First-principles data

Task: estimate the optB88-vdW//rev-vdW-DF2 result for cyclic CH(CH<sub>2</sub>CH<sub>3</sub>)CH<sub>2</sub>CH<sub>2</sub>CH<sub>2</sub>CH<sub>2</sub> adsorbed on the Mo(110) surface (remark: the same calculation in rev-vdW-DF2 missed its lab check on binding energies).
Answer: harmonic free energy of adsorption at 10 Pa and 200 °C 0.33 eV, harmonic free energy of adsorption at 10 Pa and 300 °C 0.59 eV and harmonic free energy of adsorption at 10 Pa and 400 °C 0.84 eV

Q: What does r2SCAN+rVV10//rev-vdW-DF2 give for AlHCl2 adsorbed on Al/Co-terminated CoAl(110) (remark: the same calculation in rev-vdW-DF2 missed its lab check on binding energies; the slab's lower magnetic state isn't used)?
A: The harmonic free energy of adsorption at 10 Pa and 200 °C is -1.80 eV, the harmonic free energy of adsorption at 10 Pa and 300 °C is -1.55 eV and the harmonic free energy of adsorption at 10 Pa and 400 °C is -1.31 eV.

Task: estimate the rev-vdW-DF2 result for cyclic CH<sub>2</sub>CH<sub>2</sub>CH<sub>2</sub>CHCH adsorbed on the Ru(10-11) surface (remark: this method missed its lab check on binding energies).
Answer: harmonic free energy of adsorption at 10 Pa and 200 °C -0.50 eV, harmonic free energy of adsorption at 10 Pa and 300 °C -0.23 eV and harmonic free energy of adsorption at 10 Pa and 400 °C 0.05 eV

Task: estimate the rev-vdW-DF2 result for Al(CH<sub>3</sub>CH(CH<sub>2</sub>)CH<sub>3</sub>)I2 adsorbate on Al<sub>3</sub>Ta(110) with Al termination (remark: this method missed its lab check on binding energies).
Answer: harmonic free energy of adsorption at 10 Pa and 200 °C -0.88 eV, harmonic free energy of adsorption at 10 Pa and 300 °C -0.59 eV and harmonic free energy of adsorption at 10 Pa and 400 °C -0.30 eV

Q: What does RPBE//rev-vdW-DF2 give for IrO2 adsorbed on Ir(211) (remark: the same calculation in rev-vdW-DF2 missed its lab check on binding energies)?
A: The harmonic free energy of adsorption at 10 Pa and 200 °C is -2.53 eV, the harmonic free energy of adsorption at 10 Pa and 300 °C is -2.24 eV and the harmonic free energy of adsorption at 10 Pa and 400 °C is -1.95 eV.

Q: What does optB88-vdW//rev-vdW-DF2 give for AlCpI2 adsorbed on Al-terminated θ-CuAl2(001) (remark: the same calculation in rev-vdW-DF2 missed its lab check on binding energies; an adsorbate has partly split)?
A: The harmonic free energy of adsorption at 10 Pa and 200 °C is -0.95 eV, the harmonic free energy of adsorption at 10 Pa and 300 °C is -0.69 eV and the harmonic free energy of adsorption at 10 Pa and 400 °C is -0.43 eV.

Task: estimate the optB88-vdW//rev-vdW-DF2 result for cyclo[CH2CH2CH2CHCH] adsorbed on Si-terminated C49-TiSi2(021) (axes a < c < b) (remark: the same calculation in rev-vdW-DF2 missed its lab check on binding energies).
Answer: harmonic free energy of adsorption at 10 Pa and 200 °C 0.13 eV, harmonic free energy of adsorption at 10 Pa and 300 °C 0.41 eV and harmonic free energy of adsorption at 10 Pa and 400 °C 0.69 eV

Task: estimate the optB88-vdW//rev-vdW-DF2 result for adsorbed cyclo[CH(SiH<sub>3</sub>)CHCHCHCH] on the Si-terminated tetragonal MoSi<sub>2</sub>(112) surface (remark: the same calculation in rev-vdW-DF2 missed its lab check on binding energies).
Answer: harmonic free energy of adsorption at 10 Pa and 200 °C -0.32 eV, harmonic free energy of adsorption at 10 Pa and 300 °C -0.03 eV and harmonic free energy of adsorption at 10 Pa and 400 °C 0.25 eV

Task: estimate the optB88-vdW//rev-vdW-DF2 result for cyclo[CH2CH2CH2CHCH] adsorbed on Al-terminated γ-TiAl(110) (remark: the same calculation in rev-vdW-DF2 missed its lab check on binding energies).
Answer: harmonic free energy of adsorption at 10 Pa and 200 °C 0.60 eV, harmonic free energy of adsorption at 10 Pa and 300 °C 0.84 eV and harmonic free energy of adsorption at 10 Pa and 400 °C 1.07 eV

Q: What does r2SCAN+rVV10//rev-vdW-DF2 give for the Zn(C<sub>2</sub>H<sub>5</sub>)F adsorbate on W(110) (remark: the same calculation in rev-vdW-DF2 missed its lab check on binding energies; an adsorbate has partly split)?
A: The harmonic free energy of adsorption at 10 Pa and 200 °C is -1.23 eV, the harmonic free energy of adsorption at 10 Pa and 300 °C is -0.99 eV and the harmonic free energy of adsorption at 10 Pa and 400 °C is -0.76 eV.

Q: What does rev-vdW-DF2 give for Hacac adsorbed on Al/Sc-terminated Al3Sc(111) (Hacac: acetylacetone (enol)) (remark: this method missed its lab check on binding energies)?
A: The harmonic free energy of adsorption at 10 Pa and 200 °C is -0.23 eV, the harmonic free energy of adsorption at 10 Pa and 300 °C is 0.06 eV and the harmonic free energy of adsorption at 10 Pa and 400 °C is 0.34 eV.

Q: What does optB88-vdW//rev-vdW-DF2 give for AlCl2F adsorbed on Al/Ir-terminated IrAl(110) (remark: the same calculation in rev-vdW-DF2 missed its lab check on binding energies)?
A: The harmonic free energy of adsorption at 10 Pa and 200 °C is -0.90 eV, the harmonic free energy of adsorption at 10 Pa and 300 °C is -0.63 eV and the harmonic free energy of adsorption at 10 Pa and 400 °C is -0.37 eV.

Q: What does rev-vdW-DF2 give for CH3CH(CH3)OH adsorbed on Al-terminated Al3Ti(110) (remark: this method missed its lab check on binding energies)?
A: The harmonic free energy of adsorption at 10 Pa and 200 °C is 0.41 eV, the harmonic free energy of adsorption at 10 Pa and 300 °C is 0.65 eV and the harmonic free energy of adsorption at 10 Pa and 400 °C is 0.89 eV.

Task: estimate the r2SCAN+rVV10//rev-vdW-DF2 result for C<sub>2</sub>H<sub>4</sub> adsorbed on the (10-12) facet of NbSi<sub>2</sub> with Si as the terminating layer (remark: the same calculation in rev-vdW-DF2 missed its lab check on binding energies).
Answer: harmonic free energy of adsorption at 10 Pa and 200 °C -0.09 eV, harmonic free energy of adsorption at 10 Pa and 300 °C 0.17 eV and harmonic free energy of adsorption at 10 Pa and 400 °C 0.43 eV

Q: What does r2SCAN+rVV10//rev-vdW-DF2 give for CH<sub>3</sub>CCH adsorbed on the (111) facet of CoSi<sub>2</sub> with Si as the terminating layer (remark: the same calculation in rev-vdW-DF2 missed its lab check on binding energies)?
A: The harmonic free energy of adsorption at 10 Pa and 200 °C is -1.31 eV, the harmonic free energy of adsorption at 10 Pa and 300 °C is -1.04 eV and the harmonic free energy of adsorption at 10 Pa and 400 °C is -0.76 eV.

Q: What does r2SCAN+rVV10//rev-vdW-DF2 give for CH3I adsorbed on Rh(111) (remark: the same calculation in rev-vdW-DF2 missed its lab check on binding energies; the slab's lower magnetic state isn't used)?
A: The harmonic free energy of adsorption at 10 Pa and 200 °C is -0.29 eV, the harmonic free energy of adsorption at 10 Pa and 300 °C is -0.07 eV and the harmonic free energy of adsorption at 10 Pa and 400 °C is 0.15 eV.